Calculated properties

Within a mean-field microkinetic model on r²SCAN+rVV10//rev-vdW-DF2 (worse than guessing on published processes), thermal ALD of Rh on Rh(100) from Rh(MeCp)(chd), then O₃, then H₂ (doses: 10 Pa for 2 s then 100 Pa for 10 s then 100 Pa for 10 s, with 5 s purges, chd: 1,3-cyclohexadiene) (remark: this model missed its lab check; the model has no sink for the precursor's carbon, so any that stays limits growth; saturation is unsure, as dense layers rebuild the surface; self-limited growth) is found to have a net Rh deposition per ALD cycle at 100 °C of 0.34 atoms/nm², a net Rh deposition per ALD cycle at 300 °C of 2.9 atoms/nm² and a net Rh deposition per ALD cycle at 400 °C of 2.7 atoms/nm².